First-principles data

According to BEEF-vdW, PdAuAl2 (Pmn21) has a volume of 16.8 Å³/atom. At the RS-DDH level, a substitutional Na impurity at the Sr site in Al₃Ge₂O₁₄SbSr₃ (P321, trigonal) (1/6 substitution) (remark: doubtful: differences from other cells or methods may come from unequal k-meshes, smearings or other settings) shows a calculated widest gap near the Fermi level of 5.007 eV and a calculated gap between filled and empty levels of 1.513 eV.